Formula, Space group, Method, Lowest optical phonon at the zone centre (negative if imaginary) [cm⁻¹], Mean lattice thermal conductivity at 300 K [W/(m K)], Lattice thermal conductivity across the c axis at 300 K [W/(m K)], Lattice thermal conductivity along the c axis at 300 K [W/(m K)], Mean lattice thermal conductivity at 300 K with a single isotope of each element [W/(m K)]
In6PAs5, P3m1, PET-MAD-S 1.6+D3(BJ) (machine-learned potential), 28.21, 21.01, 21.32, 20.38, 21.04